Simulation summary

| Formula | Symmetry | Functional | Exfoliation energy [meV/Å²] | Depth of a free layer's lowest empty level below the vacuum's [eV] |
|---|---|---|---|---|
| AuSBr | P21/c, no. 14 | r²SCAN+D4 | 12.9 | 6.21 |